- hydroxylated α-cristobalite SiO2(101) (single silanols, 4.9 OH/nm²), reaction O-SiCl3* + OH → O-SiCl2(OH)* + Cl (ligand's substitution by a radical; following O-H* + SiCl4 → O-SiCl3* + HCl; the grafted Si is bonded to one O of the surface), 1.63 nm² surface cell: HSE06-D3(BJ)//r2SCAN+rVV10 with a CCSD(T) cluster correction (remark: not checked against measurements) energy of adsorption of the unreacted species (exothermic taken as negative) -0.03 eV, E(separated products) − E(separated reactants) -1.04 eV, reaction energy ΔE from non-interacting reactants to adsorbed products, desorption not included -1.33 eV, desorption energy E_des of the gaseous product 0.28 eV
- amorphous In-Ga oxide (In:Ga = 2:1), In atom (bonded to 5 O; 3.22 Å from the defect) at interstitial H (charge -1; as a hydroxyl; nearest metals In at 2.8 Å, In at 2.8 Å, In at 3.0 Å, In at 3.0 Å and In at 3.2 Å): r2SCAN (remark: such values missed their lab check, which had only other elements; a learned potential made the glass; metals trap two of the electrons, and in HSE06 such forms are almost never as stable as charge +1; includes a lasting rearrangement of the glass) ¹¹⁵In quadrupolar coupling constant C_Q -283 MHz, EFG tensor asymmetry 0.89
- hydrolysis of the Si–N bond in the silicon nitride cluster model Si(NH2)2(OH)-NHSiH3 by water in aqueous solution, in neat water with 4 additional explicit waters, associative route: PBE0-D3(BJ)/SMD//B3LYP-D4 (remark: this method missed its lab check; in ωB97M-V/SMD it lies below a neighboring minimum, so is no barrier from that side) ΔG(TS4) vs. separated reactants (H transfer, 25 °C) 20.0 kJ/mol
- diffusion of the pair of substitutional Si and a vacancy on Hf sites in bulk monoclinic HfO2, Q = -4: PBEsol (remark: the same calculation in r2SCAN missed its lab check; no finite-size charge correction) activation barrier for migration 3.97 eV
- amorphous InGaZnO4 cooled from the melt at 3 K/ps, nearest metal to an H on metal at an O vacancy holding one H (charge -1; with two electrons trapped on metals): HSE06 ΔSCF on r2SCAN geometries (remark: not checked against measurements; a learned potential made the glass; without the cell's charged background, about 0.2 eV higher per unit of positive charge; most sites may ionize in a larger cell; some sites include a lasting rearrangement of the glass; most sites are probably less stable than at charge +1) Ga 2p binding energy minus its mean value in the defect-free film (averaged over 7 Ga sites) -0.20 eV, lowest Ga 2p binding energy shift among 7 Ga sites with respect to the Ga average in the defect-free film -0.69 eV, XPS binding-energy shift of Ga 2p from the gallium average in the defect-free film (highest value among 7 sites where the probed atom is Ga) 0.18 eV
- the aqueous cleavage of the In-O bond of In(OH)2(H2O)-OZn(OH)(H2O)2 (a cluster model of an oxide of In, Ga, Zn or Sn, such as IGZO or ITO) by oxalic acid, 3 further explicit waters, etchant at 1 mol/L, a path on which the metal first binds the new group: ωB97M-V/SMD//B3LYP-D4 (remark: this method missed its lab check; includes the metal's uptake of water; the metal may hold too few waters; forms with a further bridge, which can be much lower, were left out) Gibbs free energy of the first transition state (In-O bond formation) relative to the separated reactants at 25 °C -73.0 kJ/mol, Gibbs free energy at 25 °C of intermediate Int1 (after the metal binds a new ligand other than water, before bond cleavage) referenced to the infinitely separated reactants -100.1 kJ/mol, Gibbs free energy of TS2 (In–O bond formation) relative to the separated reactants at 25 °C -93.4 kJ/mol, free energy of intermediate 2, with the bond unbroken and a new non-aqua ligand on the metal centre, relative to the isolated reactants at 25 °C -124.9 kJ/mol, Gibbs free energy of TS3 (In-O bond cleavage and H transfer) relative to the separated reactants at 25 °C -73.5 kJ/mol
- amorphous 1:4:1 indium-gallium-zinc oxide, O atom (neighbours Ga at 1.81 Å (which has 4 O), Zn at 1.92 Å (4 O), Zn at 1.97 Å (4 O); 2.63 Å from the defect) at an O vacancy (charge +2; the missing O was bonded to 2 Ga and 2 Zn; nearest metals Ga at 2.0 Å, Zn at 2.4 Å, Ga at 2.8 Å, Zn at 2.9 Å and Zn at 3.3 Å): HSE06 ΔSCF on r2SCAN geometries (remark: not checked against measurements; a learned potential made the glass; without the cell's charged background, about 0.2 eV higher per unit of positive charge) O 1s XPS binding energy shift vs. the mean over O atoms in the defect-free film -0.18 eV
- reaction NH* → H* + N* on Al/Co-terminated CoAl(110) precovered with 14.3 Al per nm², 0.91 nm² surface supercell: rev-vdW-DF2 stretched N-H bond length in the TS geometry (bond breaking) 1.56 Å, imaginary frequency of the transition state (magnitude, rigid slab) 1451 cm-1, net atomic Bader charges summed over the adsorbate in the transition state -2.47 e, zero-point vibrational energy correction to the forward reaction barrier -0.20 eV
- wurtzite Al0.67Sc0.33N(0001) capacitor with short-circuited Mo(110) electrodes, 8 cation planes thick, ordered alloy with zigzag chains of the rarer cation, bcc Mo strained to fit the film, abrupt single-domain model, with Ru in place of the metal of the electrode's first plane at its top interface, polarized toward the top interface, planes counted from the interface that the polarization points away from: r2SCAN+rVV10 (remark: not checked against measurements; an electrode reconstructed) DOS(E_F) of cation plane 1 0.045 per eV per cation, DOS(E_F) of cation plane 2 0.0048 per eV per cation, DOS(E_F) of cation plane 3 0.00068 per eV per cation, DOS(E_F) of cation plane 4 0.00011 per eV per cation, DOS(E_F) of cation plane 5 0.00023 per eV per cation, DOS(E_F) of cation plane 6 0.0015 per eV per cation
- aluminum nitride (AlN), Hf atom occupying an Al lattice site, charge -1, spin 1, about Cs symmetry, nucleus: Hf with 5 N at 2.06 to 2.80 Å, part of the defect and with the most spin: HSE06 (remark: the ground state is unsure) N↑ − N↓ in the atom's Voronoi cell 0.711 electrons, N_s↑ − N_s↓ in the atom's PAW sphere 0.008 electrons, p-orbital spin population in the atom's PAW sphere 0.017 electrons, d-orbital spin population in the atom's PAW sphere 0.487 electrons
- gaseous GaF3(NCMe), name: (acetonitrile)trifluorogallium: binary-encounter-Bethe (BEB) theory on G0W0 levels//ωB97X-D3(BJ) (remark: not checked against measurements) electron-impact TICS at 15 eV 0.294 Å², electron-impact TICS at 20 eV 2.29 Å², electron-impact TICS at 30 eV 6.04 Å², electron-impact TICS at 50 eV 10.1 Å², electron-impact TICS at 70 eV 11.6 Å², electron-impact TICS at 100 eV 12.2 Å²
- amorphous Ga-Zn mixed oxide with a molar Ga-to-Zn ratio of 5:1, O atom (bonded to 3 Ga; 3.24 Å from the defect) at an O vacancy (charge 0; the missing O was bonded to 3 Ga; nearest metals Ga at 1.5 Å, Ga at 1.6 Å, Ga at 2.1 Å, Ga at 3.6 Å and Ga at 3.7 Å): LAK on r2SCAN geometries (remark: such values missed their lab check; a learned potential made the glass) ¹⁷O quadrupolar coupling constant C_Q 5.20 MHz